Calculated properties

Ag<sub>3</sub>CdNiSe<sub>4</sub> [P-43m, no. 215], uniaxial [001] strain of +0.5%
functional: PBE
density: 5.891 g cm⁻³
nearest-neighbor distance averaged over all atoms: 2.566 Å
shortest center-to-vertex distance in the Se coordination polyhedron: 2.498 Å
longest Se–X distance (X = first-shell neighbor): 2.796 Å
mean ε<sub>trans</sub>: -0.217 %

Pt<sub>3</sub>Zn [Pm-3m, no. 221], cell parameters taken from Pt<sub>3</sub>Sn
functional: PBEsol
B<sub>0</sub>: 138 GPa

TiNbRu<sub>2</sub> [Fm-3m, no. 225]
functional: optB88-vdW
mean magnitude of the group velocity on the Fermi surface: 3.172 10⁵ m/s

WMoPtSi<sub>3</sub> [Amm2, no. 38]
functional: MACE-MPA-0 (machine-learned potential)
Hill-averaged shear modulus G<sub>H</sub>: 77.44 GPa
modulus of elasticity (Hill average): 209.3 GPa
Hill-averaged Poisson ratio: 0.351
polycrystalline longitudinal sound velocity: 5.584 km/s
shear sound speed (polycrystalline): 2.675 km/s
Θ<sub>D</sub> (elastic): 369.0 K

CdCoO<sub>2</sub> [P-4m2, no. 115]
functional: PBE
remark: not the ground state
average DOS within approximately ±0.2 eV of the Fermi level: 0.496 states/eV per atom
mean magnitude of the group velocity on the Fermi surface: 1.679 10⁵ m/s
spin polarization near E<sub>F</sub>: -90.23 %
largest on-site spin moment: 2.407 μB

VCr<sub>2</sub>AlO<sub>6</sub> [R3, no. 146], under biaxial strain of +2% in the (0001) plane
functional: r2SCAN+rVV10
remark: not the ground state
largest on-site spin moment: 2.503 μB

Sn3N4 [P31c]
functional: PET-OMat-S (machine-learned potential)
lowest optical-branch frequency at the BZ center (negative for an imaginary mode): 23.21 cm⁻¹

Cr<sub>3</sub>Fe<sub>3</sub>Sn<sub>2</sub> [P-6m2, no. 187], uniaxial [0001] strain of +2%
functional: PET-OMat-S (machine-learned potential)
total energy per atom referenced to zero strain: 3.494 meV atom⁻¹
σ (uniaxial, tension positive): 3.896 GPa